According to hybrid DFT (HSE06), Hf2NbC3 (space group C2/m) has a calculated band gap of 0.00 eV.